DFT results

* Cu0.64La0.25Au0.11 glass: r2SCAN (remark: a learned potential made the glass) density 8.595 g/cc, average distance between bonded atoms 2.914 Å, formation energy relative to the pure elements -0.210 eV atom⁻¹
* silicon aluminum oxynitride glass (Al/(Si+Al) = 0.21, N/(N+O) = 0.32): r2SCAN+rVV10 (remark: a learned potential made the glass) density 2.704 g/cc, elastic modulus 129 GPa, mean coordination of the cations 4.05, average distance between bonded atoms 1.704 Å, formation energy relative to the pure elements -2.29 eV atom⁻¹
* Te-As-Se glass (40 at.% As and 10 at.% Se, balance Te): r2SCAN+rVV10 (remark: a learned potential made the glass) density 5.255 g/cc, elastic modulus 19.9 GPa, average coordination number 2.48, average distance between bonded atoms 2.625 Å, formation energy relative to the pure elements 0.0931 eV atom⁻¹
* Ta0.82Zr0.12Ti0.06O2.41 glass: r2SCAN+rVV10 (remark: a learned potential made the glass) density 6.958 g/cc, elastic modulus 92.3 GPa, mean coordination of the cations 5.68, average distance between bonded atoms 1.973 Å, formation energy relative to the pure elements -3.10 eV atom⁻¹
* Si0.56Al0.38Ca0.06O1.75 glass: r2SCAN+rVV10 (remark: a learned potential made the glass) density 2.443 g/cc, elastic modulus 78.0 GPa, mean coordination of the cations 4.24, average distance between bonded atoms 1.757 Å, formation energy relative to the pure elements -3.06 eV atom⁻¹
* amorphous Si58Y37Al5 oxynitride with 15% N: r2SCAN+rVV10 (remark: a learned potential made the glass) density 3.623 g/cc, elastic modulus 102 GPa, mean coordination of the cations 4.90, average distance between bonded atoms 1.985 Å, formation energy relative to the pure elements -3.02 eV atom⁻¹
* amorphous Co74Zr15Ta11: r2SCAN (remark: a learned potential made the glass) density 9.698 g/cc, average coordination number 12.5, average distance between bonded atoms 2.665 Å, formation energy relative to the pure elements -0.0126 eV atom⁻¹
* ZnInOx glass (Zn:In = 80:20): r2SCAN+rVV10 (remark: a learned potential made the glass) density 5.918 g/cc, elastic modulus 94.3 GPa, mean coordination of the cations 4.39, average distance between bonded atoms 2.024 Å, formation energy relative to the pure elements -1.58 eV atom⁻¹
* aluminum yttrium boron oxynitride glass (Y/(Al+Y+B) = 0.12, B/(Al+Y+B) = 0.1, N/(N+O) = 0.5): r2SCAN+rVV10 (remark: a learned potential made the glass) density 3.307 g/cc, elastic modulus 171 GPa, mean coordination of the cations 4.24, average distance between bonded atoms 1.904 Å, formation energy relative to the pure elements -2.25 eV atom⁻¹
* La0.5Si0.37Al0.13O1.69 glass: a learned potential density 4.621 g/cc, number density of atoms 67.72 atoms/nm³, average cation CN 5.674
* La0.62Ti0.26Nb0.12O1.75 glass: r2SCAN+rVV10 (remark: a learned potential made the glass) density 5.499 g/cc, elastic modulus 78.4 GPa, mean coordination of the cations 6.40, average distance between bonded atoms 2.316 Å, formation energy relative to the pure elements -3.57 eV atom⁻¹
* Al0.55Mg0.45O1.28 glass: a learned potential density 2.896 g/cc, number density of atoms 85.94 atoms/nm³, average cation CN 4.501
* amorphous Co87Y13: r2SCAN (remark: a learned potential made the glass) density 7.890 g/cc, average coordination number 12.3, average distance between bonded atoms 2.643 Å, formation energy relative to the pure elements 0.0476 eV atom⁻¹
* Hf0.61Si0.39O2 glass: r2SCAN+rVV10 (remark: a learned potential made the glass) density 6.662 g/cc, elastic modulus 116 GPa, mean coordination of the cations 5.38, average distance between bonded atoms 1.963 Å, formation energy relative to the pure elements -3.40 eV atom⁻¹
* amorphous Si63Mg37 oxide: r2SCAN+rVV10 (remark: a learned potential made the glass) density 2.602 g/cc, elastic modulus 85.2 GPa, mean coordination of the cations 4.24, average distance between bonded atoms 1.787 Å, formation energy relative to the pure elements -2.97 eV atom⁻¹
* Te0.64Se0.26P0.1 glass: r2SCAN+rVV10 (remark: a learned potential made the glass) density 5.153 g/cc, elastic modulus 17.4 GPa, average coordination number 2.23, average distance between bonded atoms 2.636 Å, formation energy relative to the pure elements 0.0993 eV atom⁻¹
* hafnium lutetium oxynitride glass (Lu/(Hf+Lu) = 0.16, N/(N+O) = 0.5): r2SCAN+rVV10 (remark: a learned potential made the glass) density 10.18 g/cc, elastic modulus 159 GPa, mean coordination of the cations 5.90, average distance between bonded atoms 2.161 Å, formation energy relative to the pure elements -2.71 eV atom⁻¹
* Fe-Co-P glass (30 at.% Co and 10 at.% P, balance Fe): r2SCAN (remark: a learned potential made the glass) density 7.717 g/cc, average coordination number 12.5, average distance between bonded atoms 2.553 Å, formation energy relative to the pure elements -0.0293 eV atom⁻¹
* Te0.38Se0.29Si0.21Ge0.12 glass: r2SCAN+rVV10 (remark: a learned potential made the glass) density 4.262 g/cc, elastic modulus 15.6 GPa, average coordination number 2.66, average distance between bonded atoms 2.468 Å, formation energy relative to the pure elements -0.144 eV atom⁻¹
* Co0.5Fe0.36B0.07Zr0.07 glass: r2SCAN (remark: a learned potential made the glass) density 8.016 g/cc, average coordination number 12.4, average distance between bonded atoms 2.553 Å, formation energy relative to the pure elements 0.0159 eV atom⁻¹
* Si0.88B0.12O1.94 glass: r2SCAN+rVV10 (remark: a learned potential made the glass) density 2.106 g/cc, elastic modulus 58.6 GPa, mean coordination of the cations 3.88, average distance between bonded atoms 1.598 Å, formation energy relative to the pure elements -2.91 eV atom⁻¹
* S0.44Se0.37As0.19 glass: r2SCAN+rVV10 (remark: a learned potential made the glass) density 3.314 g/cc, elastic modulus 11.4 GPa, average coordination number 2.19, average distance between bonded atoms 2.275 Å, formation energy relative to the pure elements 0.0343 eV atom⁻¹
* Zn0.54Sn0.46Ox glass: r2SCAN+rVV10 (remark: a learned potential made the glass) density 6.243 g/cc, elastic modulus 115 GPa, mean coordination of the cations 5.16, average distance between bonded atoms 2.045 Å, formation energy relative to the pure elements -1.67 eV atom⁻¹
* amorphous Ca70Zr20La10: r2SCAN (remark: a learned potential made the glass) density 2.579 g/cc, average coordination number 12.2, average distance between bonded atoms 3.788 Å, formation energy relative to the pure elements 0.159 eV atom⁻¹
* amorphous Fe68B22P10: r2SCAN (remark: a learned potential made the glass) density 6.983 g/cc, average coordination number 11.8, average distance between bonded atoms 2.437 Å, formation energy relative to the pure elements -0.0754 eV atom⁻¹
* Si0.53B0.32P0.15O1.92 glass: r2SCAN+rVV10 (remark: a learned potential made the glass) density 2.177 g/cc, elastic modulus 54.4 GPa, mean coordination of the cations 3.74, average distance between bonded atoms 1.539 Å, formation energy relative to the pure elements -2.72 eV atom⁻¹
* Se0.42Sb0.23Te0.2Ge0.15 glass: r2SCAN+rVV10 (remark: a learned potential made the glass) density 5.092 g/cc, elastic modulus 18.6 GPa, average coordination number 2.64, average distance between bonded atoms 2.610 Å, formation energy relative to the pure elements -0.122 eV atom⁻¹
* (Bi₂O₃)₀.₅₅₈(Al₂O₃)₀.₂₁₂(ZnO)₀.₂₃ glass: r2SCAN+rVV10 (remark: a learned potential made the glass) density 7.325 g/cc, elastic modulus 59.9 GPa, mean coordination of the cations 4.71, average distance between bonded atoms 2.137 Å, formation energy relative to the pure elements -1.78 eV atom⁻¹
* amorphous Si20Ge10Te40S30: r2SCAN+rVV10 (remark: a learned potential made the glass) density 3.817 g/cc, elastic modulus 16.0 GPa, average coordination number 2.62, average distance between bonded atoms 2.412 Å, formation energy relative to the pure elements -0.249 eV atom⁻¹
* Ni0.5W0.38B0.12 glass: r2SCAN (remark: a learned potential made the glass) density 13.82 g/cc, average coordination number 12.1, average distance between bonded atoms 2.570 Å, formation energy relative to the pure elements 0.0919 eV atom⁻¹
* La0.72Ti0.18Hf0.1O1.64 glass: r2SCAN+rVV10 (remark: a learned potential made the glass) density 6.163 g/cc, elastic modulus 88.0 GPa, mean coordination of the cations 6.37, average distance between bonded atoms 2.357 Å, formation energy relative to the pure elements -3.68 eV atom⁻¹
* Fe0.48Co0.3B0.17W0.05 glass: r2SCAN (remark: a learned potential made the glass) density 8.618 g/cc, average coordination number 12.2, average distance between bonded atoms 2.479 Å, formation energy relative to the pure elements 0.0506 eV atom⁻¹